Computed values

formula, symmetry, case, theory, remark, result
Ca3Pt2Ga4, C2/m, "Au substituting for Pt, 1 in 6", vdW-DF3-opt2, -, DOS within ~0.4 eV of E_F 0.505 states/eV per atom
Sc2SbSe, P-6m2, "Bi substituting for Sb, 1 in 12", PBEsol, -, DOS within ~0.4 eV of E_F 0.528 states/eV per atom
rhombohedral Al7As6Sb, #160, "neutral native As interstitial (As_i), 42-atom supercell", PBEsol, "doubtful: the moment doesn't fit the electron count, so bands are partly filled on this k-mesh", net magnetic moment of the simulation cell (spin only) 0.876 μB; max. atomic spin moment m_s 0.196 μB
monoclinic La4H11F, #8, -, LDA, doubtful: it includes the strain energy of another functional's geometry, mixing energy relative to LaF3 and LaH3 in the P63/mmc structure 7.921 meV per atom
orthorhombic AgSbS2 (100), #62, 12.4 Å thin film, PBEsol, -, VBM depth below vacuum 5.55 eV
monoclinic TaPtS2Se2, #8, "two-dimensional crystal, 2-layer", HSE06+D3(BJ), -, calculated energy band gap 0.00 eV
orthorhombic WTiMo2Se8, #25, "neutral native Mo interstitial (Mo_i), 24-atom supercell", r2SCAN+rVV10, -, max. displacement of host atoms 2.087 Å
trigonal Hf4ZrS8Te2, #156, "As atom occupying a S lattice site (AsS) (site 2 of 8), 1 out of 24", SCAN+rVV10, doubtful: it includes the strain energy of another functional's geometry, energy of substitution 3.06 eV